At the GGA-PBEsol level, Ag2Zn3Al2 (C2/m) shows a density of electronic states g(E) within roughly 0.4 eV on either side of the Fermi level of 0.306 states/eV per atom.